First-principles data

When the etch step (*Ge)(*GeH)2GeH + F2(g) → (*Ge)(*GeH)2GeF + HF(g) (F2 replacing H) on H-Ge(110) surface with each top Ge atom singly terminated (1.36 nm² supercell) is calculated with RPBE//r2SCAN+rVV10 (remark: not checked against measurements), the ΔE (separated reactants → separated products) is -5.74 eV.

We ran r2SCAN+rVV10//rev-vdW-DF2 on the reaction N2O* → NO* + N* on Ir(111) precovered with 1.9 (Cp) per nm² (1.61 nm² cell) (remark: not checked against measurements; the layer rearranges into a lower form than its reference; the layer has a lower arrangement that the search missed) and found that its ΔrE for separately adsorbed species is -1.11 eV.